At the PBE0-D3(BJ) on r2SCAN+rVV10 geometries level, the reaction Si-O + HCl → Si-Cl + H-O of one molecule with one Si-O bond in amorphous SiOCN with 11 at.% H (Si40O40N18C10H14 model) (at one 1.62 Å bond picked for a low transition state, with the attacked Si bonded to 3 O and 1 N, and the leaving O to 2 Si at an angle of 111° to the bond) (remark: not checked against measurements; the glass is a bond-switching model) shows an insertion energy of the intact molecule from the gas phase to a site beside the bond in the empty glass of -0.45 eV.

At the DFT (LDA) level, boron- and yttrium-codoped wurtzite AlN, with 8.33% and 8.33% of cation sites occupied, respectively (stress-free, one quasi-random Al40B4Y4N48 cell, lowest unconstrained path found for polarization reversal in 48 formula units) (remark: not checked against measurements) shows a switching barrier E_b of 72.6 meV per formula unit.

According to DFT-HSE06, a complex of a Ga dopant on a Hf site and an O monovacancy in hafnium zirconate (HfZrO4) in Pc (polar orthorhombic phase, Hf and Zr in alternate (001) planes, charge +2, spin 1/2, on the O site with 2 Hf and 1 Zr at a mean 2.11 Å, about C1 symmetry, nucleus: Zr with 7 O at 2.02 to 2.32 Å, 2.32 Å from the atom with the most spin) (remark: the isotropic part is numerically unsure by about 3 MHz; the isotropic part lacks core polarization) has a ⁹¹Zr hyperfine interaction tensor eigenvalue closest to zero of 8.67 MHz, a ⁹¹Zr hyperfine interaction tensor eigenvalue of second-largest magnitude of 9.32 MHz and a largest-magnitude principal value of the ⁹¹Zr hyperfine tensor of 10.3 MHz.

According to r2SCAN+rVV10, a free-standing (-111) film of 6 cation layers cut from monoclinic (P21/c) ZrO2 (with 2 H2O taken up on each face, doped with 1 Ge for Zr per 44 Å² cell, dopants in the middle layers) (remark: not checked against measurements; sensitive to the arrangement of H) has a magnitude of the dopant-induced change in the vacuum potential step across the slab of 0.00 eV.

According to DFT-r2SCAN, a Ga atom (neighbours O at 1.81, 1.85 and 1.87 Å; H at 1.59 Å; nearest metal In at 3.35 Å; 1.59 Å from the defect) at an O vacancy holding one H (charge -1; as H on metal; the missing O was bonded to 3 Ga; nearest metals Ga at 1.6 Å, Ga at 2.1 Å, Ga at 2.9 Å, In at 3.1 Å and In at 3.4 Å) in a-InGaO (In:Ga = 1:2) (remark: not checked against measurements; a learned potential made the glass; metals trap two of the electrons, and in HSE06 such forms are almost never as stable as charge +1; includes a lasting rearrangement of the glass; without the cell's charged background, about 0.2 eV higher per unit of positive charge; with the core hole its sign may differ) has an initial-state contribution to the Ga 1s binding energy shift from the average over Ga atoms in the defect-free film of 0.01 eV and an initial-state chemical shift of the Ga 1s XPS binding energy from the same atom's defect-free value of 0.20 eV.

At the HSE06 on r2SCAN geometries level, an O atom (neighbours Ga at 1.87 Å (which has 4 O), Ga at 1.91 Å (3 O), Ga at 1.95 Å (5 O); 3.55 Å from the defect) at an O vacancy (charge 0; the missing O was bonded to 4 Ga; nearest metals Ga at 2.0 Å, Ga at 2.1 Å, Ga at 2.3 Å, Ga at 2.3 Å and Ga at 3.1 Å) in amorphous-phase Ga2O3 (remark: such values missed their lab check; a learned potential made the glass) shows a ¹⁷O NMR quadrupolar coupling parameter C_Q of 5.67 MHz and a η_Q of 0.53.

At the r2SCAN+rVV10 on r2SCAN geometries level, the recoil ejection of AlBr2 from the surface of aluminum (111) (clean starting surface, added bromine coverage 7.3 nm⁻²) (kick along the outward normal to the group AlBr2 as a whole, which has 2 Al-Br bonds to the surface and whose Al lies 1.27 Å below the highest atom, 0.83 nm² cell at 0 K) (remark: the same calculation in r2SCAN missed its lab check on differences between elements' cohesive energies) shows an energy cost of removing a neutral AlBr2 group with both fragment and surface held rigid of 3.39 eV.

According to r2SCAN-D4/SMD//B3LYP-D4, the aqueous cleavage of the Ge-Si bond of Ge(OH)-Si at a corner of a ten-atom cage cut from silicon and capped with H, as on a (111) face, with Si elsewhere (a cluster model of SiGe) by F⁻ (3 further explicit waters, etchant at 1 mol/L, an alternative to the lowest path found, associative path) (remark: this method missed its lab check; ωB97M-V's barriers for Ge and SiGe are far above those from measured etch rates) has a Gibbs free energy barrier at 25 °C (largest rise from the reactants or any preceding minimum) of 133.2 kJ mol⁻¹.

According to DD-PBE0 on HSE06 geometries, Cl on O's site next to Ge on Zr's site in monoclinic ZrO2 in P21/c (charge 0, spin 1/2, on the O site with 3 Zr at a mean 2.09 Å, about C1 symmetry) (remark: this charge is never the stable one) has a spin population summed over all Cl atoms of 0.09 electrons, a spin population summed over all Ge atoms of 0.43 electrons, a spin population summed over all O atoms of 0.39 electrons and a spin population summed over all Zr atoms of 0.08 electrons.

According to a mean-field microkinetic model on r2SCAN+rVV10//rev-vdW-DF2 (worse than guessing on published processes), the IrF6/H2O thermal ALD process for Ir on Ir(100) (doses: 10 Pa for 2 s then 100 Pa for 10 s, with 5 s purges) (remark: this model missed its lab check; no growth of Ir; that may be false, as this functional puts deposition too far uphill) has a net number of Ir atoms deposited per unit area per cycle at 300 °C of 0.00 atoms/nm² and a net number of Ir atoms deposited per unit area per cycle at 400 °C of 0.00 atoms/nm².

At the rev-vdW-DF2 level, diffusion of the interstitial C along the coincidence interface of C54 TiSi2(001) with two sheets of graphene (matched at 1:4 surface cells, rotated by 0.1°, graphene strained by -2.8% and -3.4%, with a the shortest axis and c the longest) (remark: the same calculation in r2SCAN missed its lab check; an idealized interface; a path might leave an antisite behind; some host atoms leave their sites in the lowest form) shows a barrier height for diffusive migration along [110] of 1.55 eV, an in-plane diffusion barrier normal to [110] of 1.55 eV, a migration barrier along the easiest direction, referenced to bulk of 0.70 eV and a migration barrier in the easiest direction minus the bulk's, plus the segregation energy of -0.72 eV.

According to DFT-r2SCAN, an O atom (bonded to 2 In and 2 Ga; 2.44 Å from the defect) at an O vacancy with one H 2.8 Å away (charge -1; as H on metal; the missing O was bonded to 2 In and 2 Ga; the metals nearest to the vacant site are In at 1.8 Å, Ga at 1.9 Å, In at 2.2 Å, Ga at 2.5 Å and Ga at 3.6 Å) in amorphous In-Ga oxide (In:Ga = 2:1) (remark: not checked against measurements; a learned potential made the glass; metals trap two of the electrons, and in HSE06 such forms are almost never as stable as charge +1; includes a lasting rearrangement of the glass; without the cell's charged background, about 0.2 eV higher per unit of positive charge; with the core hole its sign may differ) has an initial-state contribution to the O 1s binding energy shift from the average over O atoms in the defect-free film of 0.00 eV and an initial-state chemical shift of the O 1s XPS binding energy from the same atom's defect-free value of 0.07 eV.

At the DFT-r2SCAN level, an O atom (bonded to 1 In, 1 Ga and 2 Zn; 2.98 Å from the defect) at an O vacancy holding one H (charge +1; as H on metal; the missing O was bonded to 2 Ga and 2 Zn; nearest metals Ga at 1.8 Å, Ga at 1.9 Å, Zn at 2.5 Å, Zn at 2.7 Å and Zn at 3.3 Å) in non-crystalline In–Ga–Zn oxide with [In]:[Ga]:[Zn] = 1:1:4 (remark: such values missed their lab check; a learned potential made the glass; includes a lasting rearrangement of the glass) shows a ¹⁷O NMR quadrupolar coupling parameter C_Q of 3.33 MHz and a η_Q of 0.86.

According to LAK on r2SCAN geometries, a Zn atom (bonded to 5 O; to 4 O without the defect; 2.46 Å from the defect) at interstitial H (charge -1; as a hydroxyl; nearest metals Zn at 2.5 Å, In at 2.6 Å, In at 2.8 Å, In at 2.9 Å and In at 3.3 Å) in amorphous In-Ga-Zn oxide (In:Ga:Zn = 10:1:1) (remark: such values missed their lab check; a learned potential made the glass; it may ionize in a larger cell; metals trap two of the electrons, and in HSE06 such forms are almost never as stable as charge +1) has a ⁶⁷Zn NQCC (C_Q) of -24.5 MHz.

According to B3LYP-D4/C-PCM with 12 explicit outer waters, the uncharged aqueous species [Ca(H2SiO4)(H2O)6] (capped octahedral, singlet, ligand bound by 1 O, protonated at O ×2; ligand, in any protonation state: silicate) has an avg. d(Ca–O_ligand) of 2.316 angstrom, an average calcium–water bond length of 2.480 angstrom, a number of hydrogen bonds donated to outer-sphere water molecules of 11 and a count of accepted hydrogen bonds from outer-sphere water of 8.

At the LAK on r2SCAN geometries level, an O atom (bonded to 3 Ga at 1.82 to 1.97 Å) (the higher in coupling of 2 such) in a-InGaO (In:Ga = 1:5) (defect-free, quenched sample 7) (remark: such values missed their lab check; a learned potential made the glass) shows a ¹⁷O NMR quadrupolar coupling parameter C_Q of 3.84 MHz.

At the PBE0-D3(BJ)//ωB97X-D3(BJ) level, the reactant complex of the gas-phase protolysis In(CH3)(OH)2 + H2O → In(OH)3 + CH4 (singlet) (remark: not checked against measurements) shows an enthalpy relative to the separated reactants at 298 K of -59.2 kJ mol⁻¹.

According to DFT-r2SCAN, the recoil ejection of TiH from the surface of H-modified TiN(100) (11.2 H nm⁻² added to the bare surface) (kick along the outward normal to the group TiH as a whole, which has 4 Ti-N and 1 Ti-H bonds to the surface and whose Ti lies 2.67 Å below the highest atom, 0.71 nm² cell at 0 K) (remark: not checked against measurements) has an energy cost of removing a neutral TiH group with both fragment and surface held rigid of 7.94 eV.

According to r2SCAN+rVV10, a loss peak (mostly the O-H stretch of weakly hydrogen-bonded OH bonded to Ga) in the infrared difference spectrum (after less before, reacting groups only, field normal to the surface, 20 cm-1 line width) of the step O-SiH2(NHtBu)* + H2O → O-SiH2(OH)* + tBuNH2 (earlier: SiH2(NHtBu)2 binds at O-H and loses NHtBu as tBuNH2) on amorphous InGaZnO4 with 6.9 OH/nm² (1.2 nm² cell) (remark: not checked against measurements; one small patch, and a learned potential made the glass; the product may have lower forms) has an infrared (IR) absorption intensity lost per simulation cell, as for one line of the same height of 18 km/mol.

At the DFT-r2SCAN level, aluminium arsenide (AlAs) in F-43m (under a constant hydrostatic pressure of 4 GPa, in tension along [111], other stresses relaxed, stress and strain counted from the hydrostatic state) shows a transverse strain perpendicular to the loading direction and to [1-10] at 1% tensile strain of -0.2 %, a transverse strain perpendicular to the loading direction and to [1-10] at 2.5% tensile strain of -0.6 %, a transverse strain perpendicular to the loading direction and to [1-10] at 5% tensile strain of -1.0 %, a transverse strain perpendicular to the loading direction and to [1-10] at 7.5% tensile strain of -1.5 %, a transverse strain perpendicular to the loading direction and to [1-10] at 10% tensile strain of -1.8 % and a transverse strain perpendicular to the loading direction and to [1-10] at 12.5% tensile strain of -2.1 %.

According to DD-RSH-CAM, Co in an interstitial position in lead zirconate titanate 50/50 (Pb2ZrTiO6) in R3m (remark: a lower state may be missing; not converged with the cell's size; less sure for a partly filled d or f shell; a charge may not be stable; an unsure finite-size correction; this method missed its lab check) has a (6+/5+) level relative to the valence band maximum of 0.22 eV and a (6+/5+) level's depth below the conduction band minimum of 4.20 eV.

At the r2SCAN+rVV10 level, an isolated Ti adatom on the clean (010) surface of NiSi (space group Pnma, shortest axis b) (remark: this method missed its lab check on barriers; the adatom is metastable, as it's lower once it enters or rearranges the surface; it may sink or react before it hops; a lower route may have been missed; probably depends on the cell's size; the thin slab distorts; the surface is metastable, as it has a lower form) shows an adatom migration barrier for hopping in the most favorable direction of 1.405 eV.

At the HISS level, interstitial H near the interface of Al2O3 on Al0.25Ga0.75N(0001) (5.0 Å into the Al0.25Ga0.75N from interface 2, the N face, (000-1), of Al0.25Ga0.75N against Al2O3, bonded to 1 N at charge +1, bonded to 2 Al + 1 Ga at charge -1) (remark: one site in one model; a metastable level in HSE06; the same calculation in HSE06 missed its lab check) shows a Fermi level position above the Al0.25Ga0.75N VBM where the stable charge state changes between 0 and -1 of 2.28 eV.

At the r2SCAN+rVV10 with PBEsol's Born charges and ε∞ level, perovskite-phase SrZrO3 with 1 indium and 1 tantalum co-substituted for zirconium in every 8 formula units (lowest arrangement found, stress-free, space group P-1, pseudocubic axes a ≤ b ≤ c, single domain at 0 K and fixed strain) (remark: this method missed its lab check) shows a mean static dielectric constant ε_0 of 34.6, a static κ along the a axis of 36.8, a total (electronic + ionic) dielectric constant along b of 35.7 and a c-axis static dielectric constant of 31.2.

According to ωB97X-D3(BJ), gaseous Ni(HCOO)(acac) (acac: acetylacetonate) (remark: a ground state's spin is unsure) has a dipole moment of 3.26 D.

According to DFT-HSE06, a Si dopant on an Y site in cubic yttrium sesquioxide in Ia-3 (charge +2, spin 1/2, on the Y site with 6 O at a mean 2.28 Å, about C1 symmetry, nucleus: Si with 4 O at 1.68 to 1.69 Å, part of the defect, 2.97 Å from the atom with the most spin) (remark: the isotropic part lacks core polarization) has a ²⁹Si Fermi contact term of 2.39 MHz and an axial component b of the ²⁹Si hyperfine tensor (A∥ = a + 2b) of -0.49 MHz.

According to r2SCAN+rVV10, polar Pca2₁ ZrO2 containing Nd on 6.25% of cation sites together with compensating O-site vacancies on 1.56% of O sites (clamped to the polar phase's (111) plane at 0% biaxial strain, in its own lowest orientation, one quasi-random Zr30Nd2O63 cell) has an average Bader charge of Nd of 2.20 e, an average Bader charge of Zr of 2.69 e and an average Bader charge of O of -1.35 e.

According to DFT-HSE06, a complex of a Mn dopant on a Ga site and interstitial N in wurtzite gallium mononitride (charge +1, spin 2, about Cs symmetry, nucleus: Ga with 4 N at 1.94 to 1.97 Å, 3.16 Å from the atom with the most spin, mean of 2 alike) (remark: a state with opposed spins is lower; not HSE06's ground state; the isotropic part lacks core polarization) has a ⁶⁹Ga isotropic hyperfine coupling of 12.2 MHz and a ⁶⁹Ga anisotropic hyperfine parameter b (A∥ = a + 2b) of 0.65 MHz.

According to DFT-r2SCAN, In diffusion along the coincidence interface of Cu(111) with Ru(0001) (matched at 13:12 surface cells, rotated by 16.1°, Ru strained by -2.7% and -2.7%) (remark: this method missed its lab check; an idealized interface) has an activation energy for migration of the In–vacancy pair on Cu sites along [-101] of 0.93 eV and an activation energy for migration of the In–vacancy pair on Cu sites along [1-21] of 0.93 eV.

At the r2SCAN+rVV10 level, polar Pca2₁ HfO2 containing Ba on 6.25% of cation sites together with compensating O-site vacancies on 3.12% of O sites ((111) film at +2% biaxial strain, one quasi-random Hf30Ba2O62 cell, single domain, axis 1 the long one and 3 along the polarization as counted from fluorite) (remark: not checked against measurements) shows an elastic stiffness constant C44 of 78 GPa, an elastic stiffness constant C55 of 44 GPa and an elastic stiffness constant C66 of 66 GPa.

At the PBE0-D3(BJ)/SMD//B3LYP-D4 with 12 explicit outer waters level, [Au(CH3N5)(OH)(H2O)2]²⁺ + CH2N5⁻ = [Au(CH3N5)2(OH)2]⁺ + H2O (aqueous) (ligand, in any protonation state: 5-aminotetrazolate) (remark: the same calculation in ωB97M-V/SMD missed its lab check; the method's mean absolute error on like measurements is 3.3 log units) shows a log stability constant (log₁₀ K) at 25 °C of 11.5.

According to DFT-r2SCAN, Si substituting for Ru at the coincidence interface of RuAl(110) with Si-terminated 3C-SiC(111) (substituting for Ru 3.2 Å from the interface plane, one solute atom per 1.64 nm², matched at 13:20 surface cells, rotated by 16.1°, SiC strained by 0.8% and -1.3%) (remark: not checked against measurements; an idealized interface, with no sites tried inside the SiC; the host has moments that may be an artifact) has an E_seg relative to a substitutional site in bulk RuAl (negative if bound) of -0.32 eV.